First-principles data

[the single-layer tool (HSE06, on r2SCAN+rVV10's structure)] CaSb2Te4 in R-3m: band gap of a free layer in HSE06 = 1.39 eV
[the single-layer tool (HSE06, on r2SCAN+D4's structure)] alpha-germanium(II) selenide: band gap of a free layer in HSE06 = 1.97 eV
[the single-layer tool (HSE06, on r2SCAN+D4's structure)] 1T-zirconium disulphide: band gap of a free layer in HSE06 = 2.04 eV
[the single-layer tool (HSE06, on r2SCAN+D4's structure)] alpha-diarsenic triselenide: band gap of a free layer in HSE06 = 2.62 eV
[the single-layer tool (HSE06, on r2SCAN+rVV10's structure)] Pt2MnSe6 in P-31m: band gap of a free layer in HSE06 = 1.03 eV
[HSE06 hybrid DFT] SnSb2Te4 in R-3m: band gap of a free layer in HSE06 = 0.89 eV
[the single-layer tool (HSE06, on r2SCAN+D4's structure)] tellurantimony (diantimony tritelluride): band gap of a free layer in HSE06 = 1.08 eV